First-principles data

CdO [R3m], N_O (site 1 of 3), 1 in every 12 substituted by r²SCAN+D3(BJ) -> total spin magnetic moment of the cell 1.031 μ_B, max. atomic spin moment ms 0.610 μ_B
HMnOCl [Cmc2_1], Mn_Cl^0, 32-atom supercell by r2SCAN -> total spin magnetic moment of the cell 4 μ_B, max. atomic spin moment ms 4.377 μ_B
Ca3Mn6S2I16 [P1], far pair by BEEF-vdW -> total spin magnetic moment of the cell 28 μ_B, max. atomic spin moment ms 4.377 μ_B
fluorite PuO2, Vac_O^0, 24-atom supercell by PBEsol+U -> total spin magnetic moment of the cell 34 μ_B, max. atomic spin moment ms 4.125 μ_B
AgTaCl6 [R-3], Vac_Ag^0, 32-atom supercell by PBEsol -> total spin magnetic moment of the cell 0.997 μ_B, max. atomic spin moment ms 0.116 μ_B
2H-BaNiO3 [P63/mmc], V substituting for Ni, 1 in 6 by r²SCAN+rVV10 -> total spin magnetic moment of the cell 1 μ_B, max. atomic spin moment ms 0.360 μ_B
LiFeSi2O6 pyroxene [C2/c], Ge_Fe, 1 in every 4 substituted by r2SCAN (remark: not the ground state) -> total spin magnetic moment of the cell 14 μ_B, max. atomic spin moment ms 3.902 μ_B
Al5B2N7 [R3m], C_N (site 5 of 7), 3.57% C substitution by MGGAC -> total spin magnetic moment of the cell 1.01 μ_B, max. atomic spin moment ms 0.294 μ_B
NaAlPO4F [C2/c], Vac_F^0, 48-atom supercell by TM -> total spin magnetic moment of the cell 1 μ_B, max. atomic spin moment ms 0.070 μ_B
Sb2Se2Te [R-3m], Fe_Sb, 1 in every 14 substituted by SCAN+rVV10 -> total spin magnetic moment of the cell 5 μ_B, max. atomic spin moment ms 3.588 μ_B
Rb7Au5O2 [Immm], N substituting for O, 1 in 4 by PBEsol -> total spin magnetic moment of the cell 1 μ_B, max. atomic spin moment ms 0.538 μ_B
MnHfAs2O8 [I-4m2], Vac_O^0 (3-fold site), 36-atom supercell by PBEsol (remark: not the ground state) -> total spin magnetic moment of the cell 15 μ_B, max. atomic spin moment ms 4.313 μ_B
Cu2ZnSiS4 [Pmn21], I substituting for S (site 1 of 3), 12.5% I by r²SCAN+D3(BJ)-ATM -> total spin magnetic moment of the cell 0.998 μ_B, max. atomic spin moment ms 0.213 μ_B
zircon ScVO4, Fe_V, 12.5% Fe substitution by PBEsol -> total spin magnetic moment of the cell 3 μ_B, max. atomic spin moment ms 1.984 μ_B
In4P2AsSb [P-4m2], Sn_Sb, 1 in every 4 substituted by r2SCAN (remark: doubtful) -> total spin magnetic moment of the cell 0.259 μ_B, max. atomic spin moment ms 0.059 μ_B
Li3CeSb2 [P-3m1], Mg_Li (7-fold site), 1 in every 27 substituted by PBEsol (remark: doubtful: the moment doesn't fit the electron count, so bands are partly filled on this k-mesh) -> total spin magnetic moment of the cell 8.495 μ_B, max. atomic spin moment ms 0.901 μ_B
FrScSe2 [P6_3/mmc], As_Se, 1 in every 16 substituted by PBEsol (remark: doubtful: the moment doesn't fit the electron count, so bands are partly filled on this k-mesh) -> total spin magnetic moment of the cell 0.532 μ_B, max. atomic spin moment ms 0.157 μ_B
CdZn4Se2Te3 [Cm], Sb_Te (next to 3 Cd and 1 Zn), 1 in every 9 substituted by PBEsol (remark: doubtful: the moment doesn't fit the electron count, so bands are partly filled on this k-mesh) -> total spin magnetic moment of the cell 0.556 μ_B, max. atomic spin moment ms 0.106 μ_B
NaInGe2O6 [C2/c], Na_In^0, 40-atom supercell by PBEsol+D3(BJ) -> total spin magnetic moment of the cell 2 μ_B, max. atomic spin moment ms 0.689 μ_B
HfVO4 [C2/m], Sc_V, 1 in every 6 substituted by PBEsol -> total spin magnetic moment of the cell 4 μ_B, max. atomic spin moment ms 0.662 μ_B
Zn7SeTe6 [R3m], Sb_Te (site 4 of 6), 1 in every 18 substituted by PBEsol (remark: doubtful) -> total spin magnetic moment of the cell 0.248 μ_B, max. atomic spin moment ms 0.032 μ_B
TiAgF6 [P-1], Vac_Ag^0, 32-atom supercell by r2SCAN -> total spin magnetic moment of the cell 1 μ_B, max. atomic spin moment ms 0.318 μ_B
β-TeO3, Sn_Te, 1 in every 8 substituted by PBEsol -> total spin magnetic moment of the cell 2 μ_B, max. atomic spin moment ms 0.165 μ_B
MgCd2ZnO4 [P3m1], Vac_Cd^0 (site 3 of 4), 48-atom supercell by PBEsol (remark: doubtful: the moment doesn't fit the electron count, so bands are partly filled on this k-mesh) -> total spin magnetic moment of the cell 1.337 μ_B, max. atomic spin moment ms 0.322 μ_B
BaSr2CaTe4 [P2/m], Bi_Te (next to 2 Ba, 1 Ca and 3 Sr), 1 in every 16 substituted by r2SCAN -> total spin magnetic moment of the cell 1 μ_B, max. atomic spin moment ms 0.506 μ_B
Sr4IrO6 [R-3c], Cl_O, 8.33% Cl substitution by PBEsol -> total spin magnetic moment of the cell 1 μ_B, max. atomic spin moment ms 0.337 μ_B
Mg4Zn3O7 [Imm2], N_O (site 4 of 7), 7.14% N substitution by r²SCAN+D3(BJ)-ATM -> total spin magnetic moment of the cell 1 μ_B, max. atomic spin moment ms 0.454 μ_B
cotunnite HfO2 [Pnma], Gd_Hf, 25% Gd substitution by PBEsol+U -> total spin magnetic moment of the cell 6 μ_B, max. atomic spin moment ms 6.837 μ_B
4H-SiC [P63mc], Ag substituting for Si (site 1 of 2), 1 in 16 by r2SCAN (remark: doubtful: the moment doesn't fit the electron count, so bands are partly filled on this k-mesh) -> total spin magnetic moment of the cell 1.433 μ_B, max. atomic spin moment ms 0.226 μ_B
BaNi2As2O8 [R-3], In_Ni, 1 in every 8 substituted by r2SCAN -> total spin magnetic moment of the cell 13.07 μ_B, max. atomic spin moment ms 1.675 μ_B
RbSn2Cl5 [Fmmm], Sb_Sn, 1 in every 8 substituted by PBEsol (remark: doubtful: two programs disagree under PBEsol) -> total spin magnetic moment of the cell 0.999 μ_B, max. atomic spin moment ms 0.350 μ_B
KCd2F5 [Immm], O_F (3-fold site), 1 in every 20 substituted by r²SCAN+D4 -> total spin magnetic moment of the cell 1 μ_B, max. atomic spin moment ms 0.868 μ_B